Simulation summary

Task: estimate the hybrid DFT (HSE06) result for an As vacancy near the interface of Al2O3 on As-terminated In0.5Ga0.5As(001) (1.1 Å into the In0.5Ga0.5As from interface 1, the upper As-terminated (001) face of In0.5Ga0.5As against Al2O3) (remark: one site in one model; shallow levels aren't counted).
Answer: lowest-energy charge state with the Fermi level at the In0.5Ga0.5As valence band edge 3 e and stable charge state at the CBM of In0.5Ga0.5As 1 e